Task: estimate the HSE06 hybrid DFT result for Co2 La2 O5 (space group C2/c, No. 15).
Answer: largest on-site spin moment 2.610 Bohr magnetons

Q: What does DFT (PBEsol) give for the neutral aluminum vacancy (V$_\text{Al}$) in Al3 Ga2 Mg3 Pd1 (space group P31m, No. 157) (supercell size: 27 atoms)?
A: The electronic DOS in a window of about ±0.4 eV centered on the Fermi energy is 0.379 states/eV per atom.

Q: What does AM05 give for a (001)-oriented film of F8 Ni2 Pt1 (roughly 8 angstroms thick, using the ordered phase's crystallographic axes) (remark: not the ground state)?
A: The net spin moment is 0.4 μB/atom.

Task: estimate the r2SCAN+SOC result for Rh1 Si2 Ti2(100) (space group P4/mbm, No. 127) (slab thickness = 6.1 Å).
Answer: computed VBM–CBM gap 0.0 eV

Q: What does r2SCAN meta-GGA give for the neutral palladium vacancy (V$_\text{Pd}$) (next to 5 In and 7 Pd) in In1 Pd2 (space group C2/m, No. 12) (supercell size: 36 atoms)?
A: The average outward displacement of the defect's nearest neighbors is -0.046 Å and the maximum atomic displacement in the host lattice is 0.183 Å.

Task: estimate the DFT-LDA result for Ta2W5 (space group R-3m) (remark: doubtful: it includes the strain energy of another functional's geometry).
Answer: E$_{form}$ -0.1 eV atom⁻¹

Task: estimate the HSE06 hybrid DFT result for Sn substituting for Al in CuAlSTe (space group I212121) (1 in 8) (remark: doubtful).
Answer: computed largest eigenvalue gap in the neighborhood of the Fermi level 0.478 eV

Q: What does PET-OMat-S (machine-learned potential) give for a neutral Ti vacancy (site 1 of 2) in Ti2Co2Cu2GaAl (space group P-4m2) (32-atom cell, from the pure elements)?
A: The formation enthalpy is 1.4 eV.